ZnSnP2 in P-4m2, (001) surface, ending in half a plane of Zn over P by r2SCAN => theoretical surface gap 0.86 eV
10H-zinc sulfide (101̄0), outermost layer Zn₃S₃, subsurface Zn₄S₄ by r2SCAN => theoretical surface gap 0.95 eV
C₁₂H₁₂BN₈Tl (1̄11) in P1̄, no. 2, outermost layer N (out of C₂N₂H), subsurface H (out of C₂H), CH (out of CH₂), C, H, H (out of CH₂), 2 H, 2 C (out of C₂H), C₂NH (out of C₂N₂H) and N by r²SCAN+rVV10 => theoretical surface gap 3.66 eV
CaCN2 in Pnma, (100) surface, ending in N over Ca by r2SCAN => theoretical surface gap 3.98 eV
magnesium boron nitride (101̄0) in P6₃/mmc, no. 194, outermost layer Mg₂N, subsurface Mg₂B₂N₄ by r2SCAN => theoretical surface gap 1.57 eV
Cu2InAlS4 in I-42m, (100) surface, ending in 2 S over Cu2InAl by r2SCAN => theoretical surface gap 0.53 eV
LaTiSbO₆ (112̄0) in P312, no. 149, outermost layer 2 O, subsurface O by r2SCAN => theoretical surface gap 3.12 eV
tantalum pentoxide (110) in Pbam, no. 55, outermost layer O, subsurface O and Ta by r2SCAN => theoretical surface gap 2.39 eV
MgHfO3 in R-3, (01-12) surface, ending in 2 O over MgHf by r2SCAN => theoretical surface gap 4.40 eV
beta-lead(II) oxide (201), outermost layer Pb, subsurface half a layer of O and Pb by r²SCAN+rVV10 => theoretical surface gap 2.43 eV
zavaritskite (bismuth oxyfluoride), (100) surface plane, outermost layer BiOF, subsurface BiOF by r2SCAN => theoretical surface gap 3.35 eV
titanium(III) oxide (101) in Immm, no. 71, outermost layer Ti, subsurface O by r²SCAN+U => theoretical surface gap 0.60 eV
C₄H₆DyFO₆ (001) in C2/m, no. 12, outermost layer 2 H, subsurface O and 2 O by r²SCAN+rVV10 (remark: 4f levels left out) => theoretical surface gap 5.13 eV
IrSiTe (100) in P2₁/c, no. 14, outermost layer Te, subsurface Ir by r2SCAN => theoretical surface gap 0.62 eV
LuBiO₃ (001) in Pnma, no. 62, outermost layer 2 O, subsurface O by r2SCAN => theoretical surface gap 2.61 eV
Na3NiH5 in Cmcm, (111) surface, ending in Na over Na and 2 H by r2SCAN => theoretical surface gap 0.58 eV